Cd2Zn3Se2Te3 (Cm) by HSE06 hybrid DFT => computed minimum direct band gap 1.732 eV
HgGa4P4Se (R3m) by r2SCAN meta-GGA => computed minimum direct band gap 1.197 eV
In2BP3 (I-4m2), (100) surface, 7.5 Å film by HSE06 hybrid DFT => computed minimum direct band gap 1.024 eV
ordered Hg0.5Zn0.5Se, slab cut parallel to the (100) plane, ~11 Å thick ({10-10} of the parent hexagonal lattice), outermost Se replaced by Te by HSE06 hybrid DFT => computed minimum direct band gap 1.246 eV
Ac2SiBr2 (P-3m1) by rev-vdW-DF2 => computed minimum direct band gap 0.407 eV
Mg2TaN3 (magnesium tantalum nitride) (Cmc21), (100) face, 10.1 Å slab by HSE06 hybrid DFT => computed minimum direct band gap 4.008 eV
SnSSe (P63mc), two-dimensional crystal, 4 monolayers by LAK => computed minimum direct band gap 0.987 eV
KLiCrO4 (potassium lithium chromium oxide) (I-4), (100) face, 11.0 Å slab by r2SCAN+rVV10 => computed minimum direct band gap 3.045 eV
Mg2Cd3SeTe4 (R3m), (11-20) face, 6.8 Å slab by HSE06 hybrid DFT => computed minimum direct band gap 2.526 eV
AgAuAl2O4 (silver gold aluminum oxide) (P-6m2) by mBEEF => computed minimum direct band gap 2.074 eV
MgCd2Hg2Te5 (R3m) by HSE06 hybrid DFT => computed minimum direct band gap 0.815 eV
Ba2Ag2S2Se (C2/m) by r2SCAN+D4 => computed minimum direct band gap 1.543 eV
CdZn3S3Te (Cm), (010) face, 9.9 Å slab by HSE12s => computed minimum direct band gap 2.740 eV
NaBeP (sodium beryllium phosphide) (P4/nmm), (100) face, 7.5 Å slab by WC => computed minimum direct band gap 1.227 eV
ScTlGeCl6 (P312) by r2SCAN meta-GGA => computed minimum direct band gap 3.390 eV
Hg2ZnTe3 (mercury zinc telluride) (I-4m2), (100) face, 6.7 Å slab by GGA-PBEsol => computed minimum direct band gap 0.926 eV
Ca2HgI4 (calcium mercury iodide) (R-3m) by HISS+SOC => computed minimum direct band gap 4.247 eV, directionally averaged hole effective mass (harmonic mean) 3.515 m0
Rb2ZrBr6 (rubidium zirconium bromide), slab cut parallel to the (111) plane, thickness t ≈ 12 Å (ordered-cell indices), Tl substitution at the outermost Rb sites by GGA-PBEsol => computed minimum direct band gap 2.680 eV
Sr2OPo (P4/nmm) by r2SCAN+D3(BJ) => computed minimum direct band gap 2.247 eV
CaAg2S2 (P-3m1), (11-20) surface, 10.3 Å film by HSE06 hybrid DFT => computed minimum direct band gap 1.940 eV
AuGaSe2 (gold gallium selenide) (P42/m), (101) face, 13.2 Å slab by HSE06 hybrid DFT => computed minimum direct band gap 3.036 eV
Hf3Zr2S8Te2 (Cm), two-dimensional crystal, layer number N = 1 by HSE06+D3 => computed minimum direct band gap 0.783 eV
NaBaAgSnSe4 (I-4), (100) surface, 3.7 Å film by N12-SX => computed minimum direct band gap 2.861 eV
LiInS2 (Pna21) by GW (G0W0@r2SCAN) => computed minimum direct band gap 3.769 eV [expt.: band gap = 3.59 eV (298 K)]
InGaWO6 (indium gallium tungsten oxide) (P-421m), (100) face, 4.7 Å slab by mBEEF => computed minimum direct band gap 2.658 eV
Fr2Te3 (francium telluride) (Cmc21) by r2SCAN meta-GGA => computed minimum direct band gap 0.913 eV
CsSnF3 (cesium tin fluoride) (Pnma), (010) face, 6.8 Å slab by DFT-LDA => computed minimum direct band gap 2.590 eV
ordered InP0.5As0.5 (Pca21), (100) face, 10.9 Å slab by HSEsol => computed minimum direct band gap 1.035 eV
La2Ti2O7 (lanthanum titanium oxide), slab cut parallel to the (110) plane, thickness t ≈ 12 Å (ordered-cell indices), Se substitution at the outermost O sites by r2SCAN meta-GGA => computed minimum direct band gap 3.118 eV
Na2CrO4 (sodium chromium oxide) (I-42m) by DFT-LDA => computed minimum direct band gap 3.047 eV
HfZrSSe3 (Cm), sheet, 3 layers by HSE06+D3 => computed minimum direct band gap 1.259 eV
MgLa2SiO6 (I4/m), (100) surface, 8.0 Å film by r2SCAN meta-GGA => computed minimum direct band gap 4.449 eV